Calculated properties

* Al7BN8 (space group Cm, no. 8), Ru(Al), an ordered alloy, on the 4b site with 4 N neighbours at a mean 1.90 Å: HSE06 r_min(Ru–N), charge state q = +3 1.77 Å, ruthenium displacement from the lattice site in the +3 charge state 0.19 Å, r_min(Ru–N), charge state q = +2 1.77 Å, ruthenium displacement from the lattice site in the +2 charge state 0.22 Å, r_min(Ru–N), charge state q = +1 1.89 Å, ruthenium displacement from the lattice site in the +1 charge state 0.18 Å